Simulation summary

Calculations on Zr(N(CH3)2)4/SiH2Cl2 thermal ALD of ZrSi2 on the Si-terminated ZrSi2(021) surface (axes c < a < b) (doses: 10 Pa for 2 s then 100 Pa for 10 s, with 5 s purges) with a mean-field microkinetic model on r2SCAN+rVV10//rev-vdW-DF2 (worse than guessing on published processes) (remark: this model missed its lab check; growth from the precursor alone may be false; the model has no sink for the precursor's carbon, so any that stays limits growth; some by-products' volatility is assumed; saturation is unsure, as dense layers rebuild the surface; self-limited growth, off the film's composition, with solid C favoured) yield a net areal density of Si atoms added per cycle at 200 °C of 0.18 atoms/nm² and a net areal density of Zr atoms added per cycle at 200 °C of 0.17 atoms/nm².

With a mean-field microkinetic model on RPBE//rev-vdW-DF2 (worse than guessing on published processes), we obtain for a thermal ALD Ti5Si3 film on a Ti5Si3(0001) substrate with mixed Si/Ti termination, dosed with Ti[CH3CH(CH3)O]4, then Si2Cl6, then H2 (doses: 10 Pa for 2 s then 100 Pa for 10 s then 100 Pa for 10 s, with 5 s purges) (remark: this model missed its lab check; the model has no sink for the precursor's carbon, so any that stays limits growth; some by-products' volatility is assumed; no growth of Ti5Si3, with solid TiH2 favoured; that may be false, as this functional puts deposition too far uphill) a net areal density of Si atoms added per cycle at 100 °C of 0.00 atoms/nm² and a net areal density of Ti atoms added per cycle at 100 °C of 0.00 atoms/nm².

Calculations on thermal ALD of TiSi2 on Si-terminated C49-TiSi2(021) (axes a < c < b) from TiF4, then SiH2I2 (doses: 10 Pa for 2 s then 100 Pa for 10 s, with 5 s purges) with a mean-field microkinetic model on rev-vdW-DF2 (worse than guessing on published processes) (remark: this model missed its lab check; some by-products' volatility is assumed; no growth of TiSi2; that may be false, as this functional puts deposition too far uphill; the amount may depend on the film's assumed reach) yield a net areal density of Si atoms added per cycle at 400 °C of 0.026 atoms/nm² and a net areal density of Ti atoms added per cycle at 400 °C of 0.013 atoms/nm².

With a mean-field microkinetic model on rev-vdW-DF2 (worse than guessing on published processes), we obtain for thermal ALD of TaSi2 on Si-terminated TaSi2(10-12) from TaH3Cp2, then Si2Cl6, then H2 (doses: 10 Pa for 2 s then 100 Pa for 10 s then 100 Pa for 10 s, with 5 s purges) (remark: this model missed its lab check; the model has no sink for the precursor's carbon, so any that stays limits growth; saturation is unsure, as dense layers rebuild the surface; no growth of TaSi2, with solid C favoured; that may be false, as this functional puts deposition too far uphill) a net areal density of Si atoms added per cycle at 100 °C of 0.00 atoms/nm², a net areal density of Ta atoms added per cycle at 100 °C of 0.00 atoms/nm², a net areal density of Si atoms added per cycle at 200 °C of 0.00 atoms/nm², a net areal density of Ta atoms added per cycle at 200 °C of 0.00 atoms/nm², a net areal density of Si atoms added per cycle at 300 °C of 0.00 atoms/nm² and a net areal density of Ta atoms added per cycle at 300 °C of 0.00 atoms/nm².